adsorbate-free MgO(100), reaction Mg* + Hacac(g) → Mg(acac)* + H* (on O) at a top Mg atom (originally bonded to 5 O), 1.41 nm² cell | RPBE//r2SCAN+rVV10 (remark: not checked against measurements) | ΔE_uptake of the ligand -0.27 eV
hydrogen transfer to the surface (Si2H6* → SiH3SiH2* + H*) on tetragonal MoSi2(112) with Si termination and an initial Si adatom density of 16.9 nm⁻², 1.24 nm² cell | optB88-vdW//rev-vdW-DF2 (remark: not checked against measurements; the surface itself rearranges; the layer rearranges into a lower form than its reference; the layer has a lower arrangement that the search missed) | ΔEr (each adsorbed species calculated separately) -1.33 eV
H interstitial in amorphous In-Ga-Zn-O (In:Ga:Zn = 4:2:3) | HSE06 (remark: a learned potential made the glass; not checked against measurements; in r2SCAN it would probably ionise first at some sites) | site-to-site standard deviation of the lowest H hopping barrier, metal-to-metal hops, q = -1 0.44 eV
Cl-covered Si(001)-2×1, strained by +3.0% in its plane, reaction SiH4(g) + Cl* → H* + SiH3Cl(g) (exchange with a surface group; the two bonds swap partners) at a surface Si atom, 2.51 nm² cell | ωB97M-V//r2SCAN+rVV10 (remark: not checked against measurements) | activation energy with respect to the adsorbed reactant 1.53 eV | apparent activation energy (TS relative to the separated reactants) 1.38 eV | reverse barrier height with respect to the products in their adsorbed state 1.63 eV | energetic span of the reaction path, desorption included (largest rise from any state to a later one) 1.53 eV